Calculated properties

van der Waals bilayer of MoSSe in AbA BcB registry with the S sides of its two S-Mo-Se layers facing each other, -2% in-plane biaxial strain, sites labeled bottom to top, uppercase for anions and lowercase for cations | rev-vdW-DF2 with spin-orbit coupling (remark: not checked against measurements) | splitting of the top two valence bands at K: 72 meV | mean electrostatic potential at the upper layer's atoms minus the lower's: -68.1 mV
bilayer of H-WSeTe (Se-W-Te from the bottom) on H-WSeTe (Te-W-Se from the bottom) in AbA BcB stacking, stacking notation starts at the bottom, capitals mark anions | rev-vdW-DF2 with spin-orbit coupling (remark: not checked against measurements) | splitting of the top two valence bands at K: 76 meV | mean electrostatic potential at the upper layer's atoms minus the lower's: -70.8 mV